Calculated properties

compound, system, method, remark, "ΔE_form with CH4, H2O and H2 gases as the energy reference [eV]"
CH3CHOH adsorbed on Ru(0001) precovered with 3.1 Me-amd per nm², "1.59 nm² cell, Me-amd: N,N'-dimethylacetamidinate", rev-vdW-DF2, this method missed its lab check on clean surfaces, 2.16